Computed values

Formula & System & Method & Remark & Result \\
\hline
amorphous SiO2 with 4.1 OH per nm² & reaction RuCpEt(CO)2 → Ru(C5H5)Et(CO)* + CO (RuCpEt(CO)2 = dicarbonyl(cyclopentadienyl)(ethyl)ruthenium) at a full inhibitor layer of bis(dimethylamino)dimethylsilane (bound by SiMe2(NMe2)2 + H* → SiC4H12N* + C2H7N; 2.1 per nm²), 1.45 nm² cell, gas at 10 Pa & transition-state theory on rev-vdW-DF2//r2SCAN+rVV10 & not checked against measurements; from a constrained structure, not a true saddle; one patch of a glass that a learned potential made; the slab has a lower form; with estimated vibrations & log10 of the forward rate constant from the adsorbed state (s⁻¹) at 250 °C -15.1 \\
a-HfO$_{2}$ with a surface OH coverage of 6.7 per nm² & reaction HfCl4 → HfCl3* + Cl* at a full inhibitor layer of octylphosphonic acid (bound by OctPO3H2 + OH* → PC8H17O3* + H* + H2O; 5.0 per nm²), 1.19 nm² of surface per supercell & r2SCAN+rVV10 & not checked against measurements; from a constrained structure, not a true saddle; one patch of a glass that a learned potential made; the reference layer relaxed to a lower form & saddle-point energy relative to the isolated reactants 2.80 eV; transition-state energy relative to the adsorbed state 3.16 eV; transition-state destabilization by the inhibitor (positive if raised), inhibited minus uninhibited surface at their respective best sites 5.07 eV \\
bare TiN(100) & (cyclopentadienyl)indium adsorbed on a full inhibitor layer of aniline (bound by aniline → C6H6N* + ½ H2; 4.5 per nm²), 1.78 nm² cell & transition-state theory on optB88-vdW//r2SCAN+rVV10 & not checked against measurements; its electronic state is in doubt; with estimated vibrations & log10 of the molecular desorption rate constant in s⁻¹ at 150 °C 12.9 \\
clean Ru(0001) surface & reaction HfCl4 → HfCl3* + Cl* at a full inhibitor layer of (dimethylamino)dimethyl(octyl)silane (bound by SiMe2(nOct)(NMe2) → SiC12H28N* + ½ H2; 1.9 per nm²), less one molecule per cell,, 1.57 nm² of surface per supercell & rev-vdW-DF2//r2SCAN+rVV10 & not checked against measurements; the inhibitors move aside, over an unknown barrier; the reference layer relaxed to a lower form & E(adsorbed products) − E(separated reactants) -2.38 eV \\